Computed values

Within PBE, Ge2N2O [Cmc21] (-0.8% biaxial strain in the (001) plane) is found to have a calculated bandgap energy of 2.94 eV.
Within MACE-MPA-0 (machine-learned potential), ordered NaCl0.5I0.5 [No. 166] is found to have an average volume per atom of 29.0 Å^3/atom.
Within LDA, Sc6NiTe2 [No. 189] is found to have an E_form of -0.77 eV per atom.
Within r2SCAN+rVV10, In2Sc4N3Sb3 [No. 156] is found to have an electronic DOS in a window of about ±0.4 eV centered on the Fermi energy of 0.402 states/eV per atom.
Within r2SCAN, tetragonal germanium(IV) oxide (at 9 GPa) is found to have a conduction-band effective mass of 0.27 m₀.
Within PET-OMAD-S (machine-learned potential), HfSiC2 [No. 156] (remark: without LO-TO splitting) is found to have a top zone-centre optical mode of 823 cm-1.
Within rigid-ion Morse (force field), SrZrO3 (strontium zirconium trioxide) [No. 74] (-2.4% biaxial strain in the (001) plane) is found to have a strain energy of 15.57 meV atom⁻¹ and a ⟨σ∥⟩ (tension positive) of -7.624 GPa.
MnAl (manganese aluminum) [No. 221] (+3% shear strain between [110] and [001]) was studied in PBEsol, where its electronic DOS in a window of about ±0.2 eV centered on the Fermi energy equals 0.984 states/eV per atom, its mean Fermi velocity ⟨vF⟩ equals 2.639 10⁵ m/s, its spin polarisation near the Fermi level equals -81.79 %, its largest atomic spin magnetic moment equals 1.805 μB, its strain energy equals 3.809 meV atom⁻¹ and its shearing stress (τ) equals 3.297 GPa. When unstrained MnAl (τ, P4/mmm) is measured, the ordered moment is 1.94 μB (for Mn).